First-principles data

Task: estimate the HSE result for Ba2FrNb3O10 [#123].
Answer: computed band gap 2.75 eV

Q: What does r2SCAN+U give for CaO12P3TiW [#9]?
A: The shear modulus μ is 43.5 GPa, the Young's modulus of elasticity is 118 GPa, the transverse contraction ratio is 0.36, the calculated density is 3.85 g cm⁻³, the incompressibility K is 135 GPa and the universal anisotropy is 0.36.

Task: estimate the r²SCAN result for AsNb3Te3 [#176].
Answer: plasma energy 1.62 eV, RMS Fermi velocity 2.69 ×10⁵ m/s, ρ_0 × λ 53.1 ×10⁻¹⁶ Ω m², lowest plasma frequency ω_p 1.24 eV, largest intraband plasma frequency 2.20 eV and ρ × λ (best axis) 29.8 ×10⁻¹⁶ Ω m²

Task: estimate the r²SCAN result for AuF8K5 [#82].
Answer: electron DOS effective mass 7.8 m_0, effective density of states at the conduction band edge at room temperature 5.5e+20 per cm³, energy difference between the first and second conduction bands 3.26 eV, hole effective mass m_h* 47 m_0, hole DOS effective mass 42 m_0 and effective density of states for holes at room temperature 6.9e+21 per cm³